Simulation summary

Crystal, Case, Theory, Remark, Result
α-quartz SiO2(0001) with 9.7 geminal silanols per nm², "reaction O-H* + SiMe3(NMe2) → O-SiMe3* + HNMe2 (first ligand exchange), 1.44 nm² slab cell", HSE06-D3(BJ)//r2SCAN+rVV10, r2SCAN+rVV10 missed its lab check on barriers, "Ea from the adsorbed state 0.52 eV; ΔE‡ measured from the infinitely separated reactants -0.26 eV; reverse barrier height with respect to the products in their adsorbed state 0.95 eV; overall reaction barrier, maximum energy rise from any state to a subsequent state, including product desorption 0.52 eV"
"(2×1) Si(100) with F on every dimer atom, one each", "etch step (*Ge)2(*GeF)SiF + HF(g) → (*Ge)2SiF2 + *GeHF (HF breaking the Si-Ge dimer bond; Ge in place of three of the site's Si neighbours), lateral cell area of 1.18 nm²", ωB97M-V//r2SCAN+rVV10, r2SCAN+rVV10 missed its lab check on barriers, "Ea from the adsorbed state 1.47 eV; relative energy of the transition state, with the separated reactants as zero 1.02 eV; backward reaction barrier 2.76 eV"